1. Hg2S2Se2Si (space group P1): DFT (r2SCAN) mean electronic dielectric constant ε_∞ 7.527, zero-frequency electronic refractive index (directional average) 2.744